Calculated properties

Compound & Space group & Case & Theory & Remark & Result \\
\hline
LiYS₂ & R3̄m, rhombohedral & - & r²SCAN with independent particles and HSE06's gap, where absorption reaches 1 per μm & by direct transitions alone, 1.11 eV above the indirect gap & threshold energy hν for an absorption coefficient of 1 per micron 4.01 eV \\
BaCu₂O₂ & I4₁/amd, tetragonal & - & r²SCAN with independent particles and HSE06's gap, where absorption reaches 1 per μm & - & threshold energy hν for an absorption coefficient of 1 per micron 2.76 eV \\
NbOCl₂ & C2, monoclinic & gap: HSE06, wavelength: 420, thickness: 500 & r²SCAN+rVV10 with independent particles and HSE06's gap, where absorption reaches 1 per μm & by direct transitions alone, 0.20 eV above the indirect gap & threshold energy hν for an absorption coefficient of 1 per micron 2.05 eV \\
Cd₄P₂Se & P4₂/nmc, tetragonal & gap: HSE06, wavelength: 589, thickness: 500 & r²SCAN with independent particles and HSE06's gap, where absorption reaches 1 per μm & - & threshold energy hν for an absorption coefficient of 1 per micron 0.79 eV \\
SbPSe₃ & Cc, monoclinic & - & r²SCAN+rVV10 with independent particles and HSE06's gap, where absorption reaches 1 per μm & by direct transitions alone, 0.53 eV above the indirect gap & threshold energy hν for an absorption coefficient of 1 per micron 1.73 eV \\
chalcopyrite ZnGeP2 & I-42d & - & r²SCAN with independent particles and r²SCAN's gap, where absorption reaches 1 per μm & by direct transitions alone, 0.54 eV above the indirect gap & threshold energy hν for an absorption coefficient of 1 per micron 1.97 eV \\
Na₃Cu₃As₂ & R3̄m, rhombohedral & - & an independent-particle absorption spectrum (r²SCAN, shifted to HSE06's gap) & by direct transitions alone, 0.28 eV above the indirect gap & threshold energy hν for an absorption coefficient of 1 per micron 1.21 eV \\
YGaS₂ & R3m, rhombohedral & - & r²SCAN with independent particles and HSE06's gap, where absorption reaches 1 per μm & by direct transitions alone, 1.10 eV above the indirect gap & threshold energy hν for an absorption coefficient of 1 per micron 2.90 eV \\
KH₄ClF₄ & C2, monoclinic & gap: G0W0, wavelength: 157, thickness: 500 & r²SCAN+rVV10 with independent particles and G0W0's gap, where absorption reaches 1 per μm & - & threshold energy hν for an absorption coefficient of 1 per micron 10.47 eV \\
Na₂Li₂CaP₂ & R3̄m, rhombohedral & - & r²SCAN+rVV10 with independent particles and r²SCAN+rVV10's gap, where absorption reaches 1 per μm & by direct transitions alone, 0.52 eV above the indirect gap & threshold energy hν for an absorption coefficient of 1 per micron 2.13 eV \\
NaLiAs₂ & P2₁/c, monoclinic & - & an independent-particle absorption spectrum (r²SCAN, shifted to HSE06's gap) & - & threshold energy hν for an absorption coefficient of 1 per micron 1.30 eV; independent-particle electronic dielectric constant 8.83; IPA birefringence Δn(0) in the static limit 0.362; n(0) (IPA) 2.97; spread of the absorption onset energy E_onset between polarisations 0.48 eV; calculated absorption onset offset E_onset − Eg 0.23 eV \\
Na4TiSe4 & Pnma & - & r²SCAN+rVV10 with independent particles and HSE06's gap, where absorption reaches 1 per μm & - & threshold energy hν for an absorption coefficient of 1 per micron 3.20 eV \\
AlSb & F4̄3m, cubic & - & r²SCAN+rVV10 with independent particles and r²SCAN+rVV10's gap, where absorption reaches 1 per μm & by direct transitions alone, 0.73 eV above the indirect gap & threshold energy hν for an absorption coefficient of 1 per micron 2.17 eV \\
Mg2P2Se6 & R-3 & - & r²SCAN+rVV10 with independent particles and r²SCAN+rVV10's gap, where absorption reaches 1 per μm & - & threshold energy hν for an absorption coefficient of 1 per micron 2.90 eV \\
Ba₃HfS₅ & I4/mcm, tetragonal & - & r²SCAN+rVV10 with independent particles and HSE06's gap, where absorption reaches 1 per μm & - & threshold energy hν for an absorption coefficient of 1 per micron 2.31 eV \\
gamma-Si3N4 & Fd-3m & gap: HSE06, wavelength: 589, thickness: 500 & r²SCAN with independent particles and HSE06's gap, where absorption reaches 1 per μm & 1.14 eV above the gap & threshold energy hν for an absorption coefficient of 1 per micron 5.89 eV \\
RhSeBr & P6₃mc, hexagonal & - & an independent-particle absorption spectrum (r²SCAN, shifted to HSE06's gap) & by direct transitions alone, 0.30 eV above the indirect gap & threshold energy hν for an absorption coefficient of 1 per micron 2.14 eV \\
NaNbTe₂ & P6₃/mmc, hexagonal & - & r²SCAN+rVV10 with independent particles and G0W0's gap, where absorption reaches 1 per μm & by direct transitions alone, 0.38 eV above the indirect gap & threshold energy hν for an absorption coefficient of 1 per micron 1.19 eV \\
WO₂Cl₂ & Cc, monoclinic & - & an independent-particle absorption spectrum (r²SCAN+D4, shifted to HSE06's gap) & - & threshold energy hν for an absorption coefficient of 1 per micron 3.54 eV; independent-particle electronic dielectric constant 4.50; IPA birefringence Δn(0) in the static limit 0.260; n(0) (IPA) 2.12; constringence 11.2; calculated absorption onset offset E_onset − Eg 0.29 eV \\
KAg₂PS₄ & I4̄2m, tetragonal & gap: HSE06, wavelength: 1064, thickness: 500 & r²SCAN with independent particles and HSE06's gap, where absorption reaches 1 per μm & by direct transitions alone, 1.15 eV above the indirect gap & threshold energy hν for an absorption coefficient of 1 per micron 3.44 eV \\
Cs₄ZrTe₃Se & Pnma, orthorhombic & gap: HSE06, wavelength: 589, thickness: 500 & r²SCAN+rVV10 with independent particles and HSE06's gap, where absorption reaches 1 per μm & - & threshold energy hν for an absorption coefficient of 1 per micron 3.11 eV \\
Sr₇Ge₂Te₂S₇ & P3m1, trigonal & - & an independent-particle absorption spectrum (r²SCAN, shifted to HSE06's gap) & - & threshold energy hν for an absorption coefficient of 1 per micron 1.09 eV; independent-particle electronic dielectric constant 10.34; IPA birefringence Δn(0) in the static limit 0.207; n(0) (IPA) 3.22; spread of the absorption onset energy E_onset between polarisations 0.44 eV; calculated absorption onset offset E_onset − Eg 0.00 eV \\
MgInGaTe4 & I-4 & - & r²SCAN+rVV10 with independent particles and r²SCAN+rVV10's gap, where absorption reaches 1 per μm & - & threshold energy hν for an absorption coefficient of 1 per micron 1.27 eV \\
GaTeCl & Pmn2₁, orthorhombic & - & an independent-particle absorption spectrum (r²SCAN+D4, shifted to HSE06's gap) & by direct transitions alone, 0.34 eV above the indirect gap & threshold energy hν for an absorption coefficient of 1 per micron 3.40 eV \\
BiOI & C2/m, monoclinic & gap: HSE06, wavelength: 589, thickness: 500 & r²SCAN+D4 with independent particles and HSE06's gap, where absorption reaches 1 per μm & by direct transitions alone, 0.31 eV above the indirect gap & threshold energy hν for an absorption coefficient of 1 per micron 2.51 eV \\
Na₃Li₂Ge₂S₅ & P1̄, triclinic & gap: HSE06, wavelength: 589, thickness: 500 & r²SCAN with independent particles and HSE06's gap, where absorption reaches 1 per μm & - & threshold energy hν for an absorption coefficient of 1 per micron 2.67 eV \\
Cs4BeAs2 & R-3m & - & an independent-particle absorption spectrum (r²SCAN, shifted to HSE06's gap) & by direct transitions alone, 0.63 eV above the indirect gap & threshold energy hν for an absorption coefficient of 1 per micron 2.13 eV \\
SrSb & P6₃/mmc, hexagonal & gap: own, wavelength: 589, thickness: 500 & r²SCAN with independent particles and r²SCAN's gap, where absorption reaches 1 per μm & - & threshold energy hν for an absorption coefficient of 1 per micron 0.52 eV \\
InSiTe₃ & R3̄, rhombohedral & - & an independent-particle absorption spectrum (r²SCAN, shifted to HSE06's gap) & by direct transitions alone, 0.19 eV above the indirect gap & threshold energy hν for an absorption coefficient of 1 per micron 1.40 eV \\
Hg₂Sb₄O₅Br₄ & C2, monoclinic & - & r²SCAN with independent particles and HSE06's gap, where absorption reaches 1 per μm & - & threshold energy hν for an absorption coefficient of 1 per micron 3.19 eV \\
Na₂PtSe₂ & Cmc2₁, orthorhombic & - & r²SCAN+rVV10 with independent particles and r²SCAN+rVV10's gap, where absorption reaches 1 per μm & by direct transitions alone, 0.60 eV above the indirect gap & threshold energy hν for an absorption coefficient of 1 per micron 1.74 eV \\
Sn5O2(PO4)2 & C2 & - & r²SCAN with independent particles and HSE06's gap, where absorption reaches 1 per μm & by direct transitions alone, 0.76 eV above the indirect gap & threshold energy hν for an absorption coefficient of 1 per micron 3.24 eV \\